At the DFT (PBE) level, the (100) surface plane of ordered PbS0.4Se0.6 (space group I4/mmm, no. 139) (slab thickness = 8.5 Å) (remark: doubtful: it includes the strain energy of another functional's geometry) shows a surface formation energy of 0.25 J/m^2.
At the PET-MAD-S 1.6 (machine-learned potential) level, the (100) surface plane of C54 TiGe2 (space group Fddd, no. 70) (slab thickness = 6.3 Å) shows a surface formation energy of 1.60 J/m^2.
According to DFT (r2SCAN), the (101) surface plane of Fe2SrAs2 (space group I4/mmm, no. 139) (slab thickness = 3.8 Å) (remark: doubtful: it includes the strain energy of another functional's geometry) has a surface formation energy of 1.23 J/m^2.
At the DFT (PBEsol) level, the (11-20) surface plane of NbTiCN (space group R3m, no. 160) (slab thickness = 7.6 Å) shows a surface formation energy of 3.20 J/m^2.
According to TPSS, the (110) surface of ZnO (space group F-43m) (6.4 Å film) (remark: doubtful: it includes the strain energy of another functional's geometry) has a surface formation energy of 0.93 J/m^2.
At the SevenNet-0 (machine-learned potential) level, the (001) surface plane of rock salt ScS (space group Fm-3m, no. 225) (slab thickness = 10.3 Å) shows a surface formation energy of 0.47 J/m^2.
At the DFT (PBE) level, the (001) surface plane of rock salt LiCl (space group Fm-3m, no. 225) (slab thickness = 7.7 Å) (remark: doubtful: it includes the strain energy of another functional's geometry) shows a surface formation energy of 0.11 J/m^2.
According to DFT (PBEsol), the (010) surface plane of ordered Ta0.6Nb0.4C (space group Immm, no. 71) (slab thickness = 4.4 Å) has a surface formation energy of 1.91 J/m^2.